DFT results

PBEsol gives ZrTi₃O₈ in C222 a longest distance from Zr to its first shell of neighbours of 2.111 Å.